RbNp₂Br₇ in Cmmm was studied in r2SCAN+rVV10, where its site-projected magnetic moment of Np equals 3.76 μB.

Within r2SCAN, NaNpO₂(OH)₂ in P2₁2₁2₁ is found to have a site-projected magnetic moment of Np of 1.62 μB.

Within r2SCAN, LiUAsN in P4/nmm is found to have a site-projected magnetic moment of U of 1.07 μB, a site-projected magnetic moment of As of -0.14 μB and a site-projected magnetic moment of N of -0.13 μB.

Ca₂YbTaO₆ in Pc was studied in r2SCAN, where its site-projected magnetic moment of Yb equals 0.93 μB.

Within r2SCAN+U, BaMoF₆ in R-3 is found to have a site-projected magnetic moment of Mo of 1.12 μB.

Within r2SCAN, ScMnCoSi₂ in I-4m2 is found to have a site-projected magnetic moment of Mn of 2.84 μB, a site-projected magnetic moment of Co of 0.78 μB and a site-projected magnetic moment of Si of -0.05 μB.

Within r2SCAN, Sc₂NiSi₂ in C2/m is found to have a site-projected magnetic moment of Ni of 0.05 μB.

K₃Ac₃NpO₈ in R-3m was studied in r2SCAN, where its site-projected magnetic moment of Np equals 2.62 μB.

Within r2SCAN, Ba₄Ag₆F₁₉ in I23 is found to have a site-projected magnetic moment of Ag of 0.48 μB.

Within r2SCAN+rVV10, KMnZrSe₃ in Cmcm is found to have a site-projected magnetic moment of Mn of 3.88 μB and a site-projected magnetic moment of Zr of -0.30 μB.

Within r2SCAN+U, Li₂NpF₈ in I4/mmm is found to have a site-projected magnetic moment of Np of 0.95 μB.

Within r2SCAN+U, La₃Fe₂O₁₀ in C2/m is found to have a site-projected magnetic moment of Fe of 2.55 μB.